First-principles data

HSE06 predicts that a neutral As vacancy in GaAl3N3As (P3m1) (32-atom cell) has a mean density of states in a window of roughly ±0.4 eV centred on EF of 0.120 states/eV per atom.
r²SCAN+D3(BJ) gives a 2D sheet of monoclinic ordered In0.875Ga0.125Se (Cm, no. 8) (1 ML) an orientationally averaged effective hole mass (harmonic average) of 3.997 m_e.
r²SCAN gives orthorhombic In4Au6Pd3Cu3 (Fmmm, no. 69) an average distance d_avg from Cu to the 12 nearest atoms of 2.859 Å.
evGW0@r²SCAN predicts that monoclinic Zn3MgS2Se2 (Pm, no. 6) has a theoretical band gap Eg of 3.47 eV.
vdW-DF3-opt1 gives the (110) facet of tetragonal In4ZrSc5 (P4/mmm, no. 123) (film thickness 7.0 Å) a mean density of states in a window of roughly ±0.2 eV centred on EF of 1.173 states/eV per atom.
HISS predicts that a Hg-for-In substitution in L12 InPt3 (sublattice concentration 1/8) has a mean density of states in a window of roughly ±0.4 eV centred on EF of 0.550 states/eV per atom.
PET-MAD-S 1.6 (machine-learned potential) gives the neutral Ge vacancy (site 5 of 9) in rhombohedral ordered Ge0.5625Si0.4375 (R3m, no. 160) (supercell size: 48 atoms, chemical potential limit: Ge-rich) an energy of formation of 2.61 eV.
HSE06 predicts that the (0001) surface of Mg4Cu2Zn (R-3m) (21.1 Å film) has a mean density of states in a window of roughly ±0.2 eV centred on EF of 0.290 states/eV per atom.
HISS predicts that trigonal ZnTi3CN (P-3m1, no. 164) has a mean density of states in a window of roughly ±0.4 eV centred on EF of 0.294 states/eV per atom.
r²SCAN predicts that tetragonal Ga2AgAsTe2 (I-4m2, no. 119) has a bulk elastic modulus of 53 GPa.
HISS predicts that a (11-20) film of V2AlC (about 7 Å thick (on the ordered crystal's own axes)) has a mean density of states in a window of roughly ±0.2 eV centred on EF of 0.350 states/eV per atom.
PBEsol predicts that YScPd4Sn2 (R-3m) has a mean density of states in a window of roughly ±0.2 eV centred on EF of 0.499 states/eV per atom, an arithmetic mean of the Voigt and Reuss shear moduli of 32.33 GPa, a Young's modulus (Voigt–Reuss–Hill average) of 89.22 GPa, a C11 of 200.9 GPa, a C12 of 108.6 GPa and a C13 of 97.30 GPa.
PBEsol+DMFT predicts that a Mn-for-Fe substitution (site 1 of 4) in tetragonal Ni6PtFe7 (P4/mmm, no. 123) (Mn doping level: 7.14%) has a maximum PM-phase persistent d-shell moment of 3.108 Bohr magnetons and a largest instantaneous d-shell magnetic moment of 3.390 Bohr magnetons.
N12 gives the (11-20) facet of rhombohedral Zn3Hg2SeTe4 (R3m, no. 160) (film thickness 6.5 Å) a theoretical band gap Eg of 1.23 eV.
PBEsol predicts that the (001) surface of TaNi6Cu5 (P2/m) (18.4 Å film) has a mean density of states in a window of roughly ±0.2 eV centred on EF of 0.583 states/eV per atom.
HSE06 predicts that the (100) facet of monoclinic Ga2Zn2Mn3 (C2/m, no. 12) (film thickness 4.5 Å) has a mean density of states in a window of roughly ±0.2 eV centred on EF of 0.463 states/eV per atom and a maximum local spin moment of 3.917 Bohr magnetons.
PBEsol predicts that the (001) facet of tetragonal Sn2Co4ScGe4 (I-42m, no. 121) (film thickness 12.4 Å) has an E_surf of 1.47 J m-2.
r²SCAN predicts that monoclinic Ca3SrCdO5 (Cm, no. 8) has an average distance d_avg from Sr to the 6 nearest atoms of 2.500 Å and an average distance d_avg from Ca to the 6 nearest atoms of 2.411 Å.
PBEsol predicts that the (010) facet of monoclinic calcium metatantalate (CaTa2O6) (C2/m, no. 12) (film thickness 7.6 Å) has a CBM depth below vacuum of 2.80 eV.
r²SCAN gives Co substituting for Ni in Ir2NiCu2Al3 (Cmm2) (1 in 4) a mean density of states in a window of roughly ±0.4 eV centred on EF of 0.473 states/eV per atom, an electron spin polarization in an energy window around EF of 0.73 %, a net spin magnetic moment per cell of 1.76 Bohr magnetons and a maximum local spin moment of 1.973 Bohr magnetons.
PBEsol predicts that tetragonal PtNb4Ta5 (P4/mmm, no. 123) has a softest optical mode frequency at q = 0 (negative if unstable) of 38.48 1/cm.
MACE-MPA-0 (machine-learned potential) gives cubic BiNiIn (F-43m, no. 216) a formation enthalpy of -0.05 eV atom⁻¹.
mBEEF gives the (110) facet of tetragonal Al3CuAg (I4mm, no. 107) (film thickness 7.9 Å) (remark: doubtful: it includes the strain energy of another functional's geometry) an E_surf of 1.16 J m-2.
SevenNet-l3i5 (machine-learned potential) gives a neutral O vacancy (site 3 of 5) in LaBSiO5 (P31) (24-atom cell, from the pure elements) an energy of formation of 5.84 eV.
r²SCAN predicts that the neutral Pd vacancy (next to 10 Pd and 2 Y) in cubic Pd7Y (Fm-3m, no. 225) (supercell size: 32 atoms, chemical potential limit: Pd-rich) has an energy of formation of 1.20 eV.
SCAN+rVV10 predicts that a 2D sheet of monoclinic Mo4S5Se2Te (Pm, no. 6) (1 ML) (remark: doubtful) has a CBM depth below vacuum of 3.72 eV.
SCAN+rVV10 predicts that a Zn-for-Ni substitution in CdI2-type nickel dioxide (Zn doping level: 5.56%) has a net spin magnetic moment per cell of 2 Bohr magnetons and a maximum local spin moment of 0.285 Bohr magnetons.
PBEsol predicts that the (0001) facet of hexagonal molybdenum digermanide (MoGe2) (P6222, no. 180) (film thickness 13.5 Å) has a workfunction of 4.36 eV.
LDA predicts that the (100) facet of monoclinic Al7Mg2Ca3 (C2/m, no. 12) (film thickness 9.2 Å) (remark: doubtful) has a mean density of states in a window of roughly ±0.2 eV centred on EF of 0.468 states/eV per atom.
HSE06 predicts that the (010) surface of YInSe3 (P21/m) (4.1 Å film) has a theoretical band gap Eg of 2.53 eV.
r²SCAN gives the (010) facet of monoclinic NaHClBr (Cm, no. 8) (film thickness 8.8 Å) a VBM depth below vacuum of 7.03 eV.
PBEsol predicts that the neutral Nb vacancy (site 7 of 7) in orthorhombic W3Nb13 (Amm2, no. 38) (32-atom simulation cell) has a mean density of states in a window of roughly ±0.4 eV centred on EF of 1.101 states/eV per atom.